## homogeneous gas reaction in which Mo(CH3)Cl4 and Al(CH3)3 swap ligands to yield Mo(CH3)2Cl3 and Al(CH3)2Cl
transition-state theory with Eckart tunneling on ωB97M-V//ωB97X-D3(BJ) results
remark: not checked against measurements; in ωB97M-V at 300 °C it's limited by collisions, so only an upper bound; overstated, as the saddle lies below the reactants
log10 of the rate constant in cm³ molecule⁻¹ s⁻¹ (100 °C, high-pressure limit): -9.5
log10 of the rate constant in cm³ molecule⁻¹ s⁻¹ (200 °C, high-pressure limit): -9.5
log10 of the rate constant in cm³ molecule⁻¹ s⁻¹ (300 °C, high-pressure limit): -9.6
log10 of the rate constant in cm³ molecule⁻¹ s⁻¹ (400 °C, high-pressure limit): -10.1

## the gas-phase oxidative addition RhH(CO)3 + CH3CH2I → RhH(C2H5)I(CO)3
transition-state theory with Eckart tunneling on CCSD(T)//ωB97X-D3(BJ) results
remark: the same calculation in ωB97M-V missed its lab check on rates; may be far slower at low pressure; backside and radical paths weren't searched; its basis overbinds saddles with such heavy atoms, so the barrier is probably too low
log10 of the rate constant in cm³ molecule⁻¹ s⁻¹ (100 °C, high-pressure limit): -30.1
log10 of the rate constant in cm³ molecule⁻¹ s⁻¹ (200 °C, high-pressure limit): -27.0
log10 of the rate constant in cm³ molecule⁻¹ s⁻¹ (300 °C, high-pressure limit): -24.9
log10 of the rate constant in cm³ molecule⁻¹ s⁻¹ (400 °C, high-pressure limit): -23.4

## gas-phase abstraction Rh(cod)Cp + F → Rh(cyclo[CH2CH2CHCHCH2CHCHCH])Cp + HF, cod: 1,5-cyclooctadiene
transition-state theory with Eckart tunneling on r²SCAN-D4//ωB97X-D3(BJ) results
remark: not checked against measurements; in ωB97M-V at 300 °C it's limited by collisions, so only an upper bound; overstated, as the saddle lies below the reactants
log10 of the rate constant in cm³ molecule⁻¹ s⁻¹ (100 °C, high-pressure limit): -9.3
log10 of the rate constant in cm³ molecule⁻¹ s⁻¹ (200 °C, high-pressure limit): -9.2
log10 of the rate constant in cm³ molecule⁻¹ s⁻¹ (300 °C, high-pressure limit): -9.2
log10 of the rate constant in cm³ molecule⁻¹ s⁻¹ (400 °C, high-pressure limit): -9.2

## gas-phase oxidative addition Mo(EtCp)2 + HCl → MoH(EtCp)2Cl
transition-state theory with Eckart tunneling on ωB97M-V//ωB97X-D3(BJ) results
remark: this method missed its lab check on rates; needs a change of spin, so may be far slower; may be far slower at low pressure
log10 of the rate constant in cm³ molecule⁻¹ s⁻¹ (100 °C, triplet path, high-pressure limit): -14.8
log10 of the rate constant in cm³ molecule⁻¹ s⁻¹ (200 °C, triplet path, high-pressure limit): -14.5
log10 of the rate constant in cm³ molecule⁻¹ s⁻¹ (300 °C, triplet path, high-pressure limit): -14.3
log10 of the rate constant in cm³ molecule⁻¹ s⁻¹ (400 °C, triplet path, high-pressure limit): -14.1